r2SCAN run on Ti2AlN in P6_3/mmc, MAX phase, tensile loading along [10-10] under uniaxial-stress conditions finished: length of the most stretched Ti–N bond at 27.5% tensile strain = 2.609 Å, length of the most stretched Ti–N bond at 30% tensile strain = 2.671 Å
r2SCAN run on TiB2 in P6/mmm, vacancy-mediated Zr diffusion, substituting for Ti, as a complex with a vacant Ti site (remark: not checked against measurements; activation energies built on it missed their lab check) finished: Em in the (001) plane = 6.37 eV, upper limit on the migration energy for diffusion in all three dimensions = 11.05 eV, highest transition-state energy among the impurity hops, referenced to the ground-state impurity–vacancy complex = 6.37 eV